Computed values

r²SCAN gives Al2AgCuSe4 (space group I-4, No. 82) (remark: doubtful: it includes the strain energy of another functional's geometry) an energy of mixing ΔE_mix (reference states: CuAlSe2 and AgAlSe2, both in space group I-42d) of 10.73 meV per atom.